Simulation summary

At the r²SCAN level, an O vacancy (charge +1; the missing O was bonded to 2 Ga and 1 Zn; nearest metals Ga at 1.8 Å, Ga at 1.8 Å, Zn at 2.1 Å, Zn at 2.9 Å and Zn at 3.6 Å) in low-density non-crystalline InGaZnO<sub>4</sub> (mass density 5.24 g/cm³) (remark: not checked against measurements; a learned potential made the glass; the structure isn't a minimum in HSE06; this form is never the stable one in HSE06) shows a standard deviation σ of the entire In, Ga and H hyperfine pattern in ESR of 100.2 mT, a standard deviation σ of the entire In, Ga and H hyperfine pattern in ESR after removing the nucleus with the largest contribution of 11.1 mT and a spin-density participation ratio normalised to a cell of about 170 atoms of 0.032.
At the r²SCAN level, interstitial H (charge 0; as H on metal; nearest metals Zn at 1.8 Å, Ga at 2.4 Å, Ga at 2.6 Å, Ga at 3.1 Å and Ga at 3.3 Å) in amorphous In-Ga-Zn oxide (In:Ga:Zn = 1:3:2) (remark: not checked against measurements; a learned potential made the glass; this form is never the stable one in HSE06) shows a standard deviation σ of the entire In, Ga and H hyperfine pattern in ESR of 19.5 mT, a standard deviation σ of the entire In, Ga and H hyperfine pattern in ESR after removing the nucleus with the largest contribution of 2.3 mT and a spin-density participation ratio normalised to a cell of about 170 atoms of 0.028.
At the LAK on r2SCAN geometries level, an O vacancy (charge +1; the missing O was bonded to 1 Ga and 3 Zn; nearest metals Zn at 1.9 Å, Zn at 2.0 Å, Zn at 2.1 Å, Ga at 2.1 Å and Ga at 3.2 Å) in amorphous Ga-Zn oxide (Ga:Zn = 1:1) (remark: not checked against measurements; a learned potential made the glass; this form is never the stable one in HSE06) shows a standard deviation σ of the entire In, Ga and H hyperfine pattern in ESR of 2.9 mT, a standard deviation σ of the entire In, Ga and H hyperfine pattern in ESR after removing the nucleus with the largest contribution of 2.5 mT and a spin-density participation ratio normalised to a cell of about 160 atoms of 0.065.
According to LAK on r2SCAN geometries, an O vacancy (charge +1; the missing O was bonded to 2 In and 1 Zn; nearest metals Zn at 1.7 Å, In at 1.8 Å, In at 2.3 Å, In at 3.3 Å and Zn at 3.6 Å) in indium zinc oxide (amorphous, 1 In per 2 Zn) (remark: not checked against measurements; a learned potential made the glass; this form is never the stable one in HSE06) has a standard deviation σ of the entire In, Ga and H hyperfine pattern in ESR of 214.5 mT, a standard deviation σ of the entire In, Ga and H hyperfine pattern in ESR after removing the nucleus with the largest contribution of 3.1 mT and a spin-density participation ratio normalised to a cell of about 160 atoms of 0.063.
At the HSE06 on r2SCAN geometries level, an O vacancy (charge +1; the missing O was bonded to 1 Ga and 3 Zn; nearest metals Ga at 1.6 Å, Zn at 2.0 Å, Zn at 2.1 Å, Zn at 2.3 Å and Zn at 3.3 Å) in non-crystalline In–Ga–Zn oxide with [In]:[Ga]:[Zn] = 1:1:2 (remark: not checked against measurements; a learned potential made the glass; this form is never the stable one in HSE06) shows a standard deviation σ of the entire In, Ga and H hyperfine pattern in ESR of 49.6 mT, a standard deviation σ of the entire In, Ga and H hyperfine pattern in ESR after removing the nucleus with the largest contribution of 7.9 mT and a spin-density participation ratio normalised to a cell of about 160 atoms of 0.051.
At the HSE06 on r2SCAN geometries level, an O vacancy (charge +1; the missing O was bonded to 1 In, 1 Ga and 1 Zn; nearest metals Ga at 1.7 Å, In at 2.0 Å, Zn at 2.5 Å, Ga at 3.2 Å and Ga at 3.5 Å) in non-crystalline In–Ga–Zn oxide with [In]:[Ga]:[Zn] = 1:4:1 (remark: not checked against measurements; a learned potential made the glass; this form is never the stable one in HSE06) shows a standard deviation σ of the entire In, Ga and H hyperfine pattern in ESR of 210.4 mT, a standard deviation σ of the entire In, Ga and H hyperfine pattern in ESR after removing the nucleus with the largest contribution of 30.6 mT and a spin-density participation ratio normalised to a cell of about 170 atoms of 0.044.
At the LAK on r2SCAN geometries level, an O vacancy (charge +1; the missing O was bonded to 1 Ga and 2 Zn; nearest metals Ga at 1.7 Å, Zn at 2.0 Å, Zn at 2.1 Å, Zn at 3.0 Å and Ga at 3.5 Å) in non-crystalline In–Ga–Zn oxide with [In]:[Ga]:[Zn] = 2:1:3 (remark: not checked against measurements; a learned potential made the glass; this form is never the stable one in HSE06) shows a standard deviation σ of the entire In, Ga and H hyperfine pattern in ESR of 84.0 mT, a standard deviation σ of the entire In, Ga and H hyperfine pattern in ESR after removing the nucleus with the largest contribution of 10.0 mT and a spin-density participation ratio normalised to a cell of about 160 atoms of 0.041.
At the r²SCAN level, an O vacancy holding one H (charge 0; as H on metal; the missing O was bonded to 3 Ga; nearest metals Ga at 1.7 Å, Ga at 1.9 Å, Ga at 2.1 Å, Ga at 3.4 Å and Ga at 3.5 Å) in gallium zinc oxide (amorphous, 5 Ga per 1 Zn) (remark: not checked against measurements; a learned potential made the glass; it may ionize in a larger cell; this form is never the stable one in HSE06) shows a standard deviation σ of the entire In, Ga and H hyperfine pattern in ESR of 80.8 mT, a standard deviation σ of the entire In, Ga and H hyperfine pattern in ESR after removing the nucleus with the largest contribution of 46.0 mT and a spin-density participation ratio normalised to a cell of about 170 atoms of 0.051.
According to LAK on r2SCAN geometries, an O vacancy (charge +1; the missing O was bonded to 4 In; nearest metals In at 1.9 Å, In at 2.2 Å, In at 2.3 Å, In at 2.6 Å and In at 3.6 Å) in amorphous In<sub>2</sub>O<sub>3</sub> (remark: not checked against measurements; a learned potential made the glass; it may ionize in a larger cell; this form is never the stable one in HSE06) has a standard deviation σ of the entire In, Ga and H hyperfine pattern in ESR of 235.9 mT, a standard deviation σ of the entire In, Ga and H hyperfine pattern in ESR after removing the nucleus with the largest contribution of 74.5 mT and a spin-density participation ratio normalised to a cell of about 180 atoms of 0.062.
According to HSE06 on r2SCAN geometries, interstitial H (charge 0; with a neutral H atom or a hole on O) in amorphous In-Ga-Zn oxide (In:Ga:Zn = 1:3:6) (remark: not checked against measurements; a learned potential made the glass; such forms are almost never the stable ones; some sites aren't minima in HSE06; most sites ionize in HSE06) has an rms width of the whole ESR spectrum from In, Ga and H hyperfine splittings (mean of 11 sites) of 16.7 mT, a total In, Ga and H hyperfine broadening of the ESR signal (1σ), lowest of 11 sites of 7.3 mT, a σ of the entire EPR pattern (In, Ga and H hfs), max of 11 sites of 26.4 mT and a standard deviation (1σ) across 11 sites of the overall rms ESR linewidth from In, Ga and H hyperfine coupling of 5.6 mT.
At the LAK on r2SCAN geometries level, an O vacancy (charge +1; the missing O was bonded to 1 In, 1 Ga and 1 Zn; nearest metals Zn at 1.7 Å, Ga at 1.9 Å, In at 2.7 Å, Zn at 3.3 Å and Zn at 3.3 Å) in non-crystalline In–Ga–Zn oxide with [In]:[Ga]:[Zn] = 5:1:6 (remark: not checked against measurements; a learned potential made the glass; it may ionize in a larger cell; this form is never the stable one in HSE06) shows a standard deviation σ of the entire In, Ga and H hyperfine pattern in ESR of 64.4 mT, a standard deviation σ of the entire In, Ga and H hyperfine pattern in ESR after removing the nucleus with the largest contribution of 14.8 mT and a spin-density participation ratio normalised to a cell of about 160 atoms of 0.053.
According to HSE06 on r2SCAN geometries, an O vacancy (charge +1; the missing O was bonded to 3 In and 1 Zn; nearest metals Zn at 1.9 Å, In at 2.1 Å, In at 2.2 Å, In at 2.8 Å and Zn at 3.0 Å) in non-crystalline In–Ga–Zn oxide with [In]:[Ga]:[Zn] = 5:1:3 (remark: not checked against measurements; a learned potential made the glass; it may ionize in a larger cell; this form is never the stable one in HSE06) has a standard deviation σ of the entire In, Ga and H hyperfine pattern in ESR of 185.7 mT, a standard deviation σ of the entire In, Ga and H hyperfine pattern in ESR after removing the nucleus with the largest contribution of 35.4 mT and a spin-density participation ratio normalised to a cell of about 170 atoms of 0.072.
According to HSE06 on r2SCAN geometries, interstitial H (charge 0; as H on metal; nearest metals Zn at 1.7 Å, Zn at 1.8 Å, Zn at 2.8 Å, Zn at 2.9 Å and In at 2.9 Å) in indium zinc oxide (amorphous, 1 In per 3 Zn) (remark: not checked against measurements; a learned potential made the glass; the structure isn't a minimum in HSE06; this form is never the stable one in HSE06) has a standard deviation σ of the entire In, Ga and H hyperfine pattern in ESR of 16.4 mT, a standard deviation σ of the entire In, Ga and H hyperfine pattern in ESR after removing the nucleus with the largest contribution of 5.2 mT and a spin-density participation ratio normalised to a cell of about 150 atoms of 0.043.
At the r²SCAN level, an O vacancy holding one H (charge 0; as H on metal; the missing O was bonded to 1 In, 1 Ga and 1 Zn; nearest metals In at 1.9 Å, Zn at 2.1 Å, Ga at 2.3 Å, In at 3.3 Å and In at 3.4 Å) in amorphous In-Ga-Zn oxide (In:Ga:Zn = 2:3:1) (remark: not checked against measurements; a learned potential made the glass; it may ionize in a larger cell; this form is never the stable one in HSE06) shows a standard deviation σ of the entire In, Ga and H hyperfine pattern in ESR of 139.7 mT, a standard deviation σ of the entire In, Ga and H hyperfine pattern in ESR after removing the nucleus with the largest contribution of 35.9 mT and a spin-density participation ratio normalised to a cell of about 170 atoms of 0.024.
At the HSE06 on r2SCAN geometries level, an O vacancy holding two H (charge +1; as two H on metals; the missing O was bonded to 2 In and 2 Zn; nearest metals Zn at 2.0 Å, In at 2.0 Å, Zn at 2.2 Å, In at 2.9 Å and Ga at 3.0 Å) in non-crystalline In–Ga–Zn oxide with [In]:[Ga]:[Zn] = 1:1:4 (remark: not checked against measurements; a learned potential made the glass; the structure isn't a minimum in HSE06; this form is never the stable one in HSE06) shows a standard deviation σ of the entire In, Ga and H hyperfine pattern in ESR of 18.3 mT, a standard deviation σ of the entire In, Ga and H hyperfine pattern in ESR after removing the nucleus with the largest contribution of 10.9 mT and a spin-density participation ratio normalised to a cell of about 160 atoms of 0.040.
According to r²SCAN, an O vacancy (charge +1; the missing O was bonded to 3 In and 1 Ga; nearest metals Ga at 1.8 Å, In at 2.3 Å, In at 2.6 Å, In at 2.7 Å and Ga at 3.6 Å) in indium gallium oxide (amorphous, 1 In per 1 Ga) (remark: not checked against measurements; a learned potential made the glass; this form is never the stable one in HSE06) has a standard deviation σ of the entire In, Ga and H hyperfine pattern in ESR of 98.2 mT, a standard deviation σ of the entire In, Ga and H hyperfine pattern in ESR after removing the nucleus with the largest contribution of 24.3 mT and a spin-density participation ratio normalised to a cell of about 180 atoms of 0.034.